Calculations on SrYMgFeO6 (Pc, #7) with r²SCAN yield a volumetric mass density of 5.27 g cm⁻³, an E_hull (compound itself excluded from the hull) of 8 meV per atom and a cohesive energy Ec of 5.63 eV per atom.

Calculations on KLaSn2Te2O12 (P312, #149) with r²SCAN yield a volumetric mass density of 5.26 g cm⁻³, an E_hull (compound itself excluded from the hull) of 8 meV per atom and a cohesive energy Ec of 4.62 eV per atom.

Calculations on (NO)(PF6) (P212121, #19) with r²SCAN+rVV10 yield a volumetric mass density of 2.77 g cm⁻³, an E_hull (compound itself excluded from the hull) of -41 meV per atom and a cohesive energy Ec of 3.97 eV per atom.

With r²SCAN+rVV10, we obtain for Te5S (C2, #5) a volumetric mass density of 5.68 g cm⁻³, an E_hull (compound itself excluded from the hull) of 25 meV per atom and a cohesive energy Ec of 2.57 eV per atom.

Calculations on Au6Sn7Si3P12 (C2, #5) with r²SCAN+rVV10 yield a volumetric mass density of 7.00 g cm⁻³, an E_hull (compound itself excluded from the hull) of 44 meV per atom and a cohesive energy Ec of 3.82 eV per atom.

Calculations on MnPdPt2O6 (R3, #146) with r²SCAN+U yield a volumetric mass density of 9.22 g cm⁻³ and an E_hull (compound itself excluded from the hull) of 162 meV per atom.

With r²SCAN, we obtain for V4Au5N3 (P-6m2, #187) a volumetric mass density of 13.33 g cm⁻³, an E_hull (compound itself excluded from the hull) of 92 meV per atom, a cohesive energy Ec of 4.81 eV per atom and a density of states at the Fermi level of 0.31 per eV per atom.

Calculations on AlP (Pbam, #55) with r²SCAN yield a volumetric mass density of 2.30 g cm⁻³, an E_hull (compound itself excluded from the hull) of 43 meV per atom and a cohesive energy Ec of 4.19 eV per atom. In the lab, AlP (F-43m) shows a cohesive energy of 4.26 eV per atom. In the lab, AlP (cubic, F-43m) shows a density of 2.4 g/cm³ (300 K).